Calculated properties

With DFT-PBE, we obtain for orthorhombic SnSiO₄ [Pmn2₁] (fixed GeSiO₄ cell) a mean nearest-neighbour distance of 1.812 angstrom and an average of the 6 shortest interatomic distances from the Sn site of 1.972 angstrom.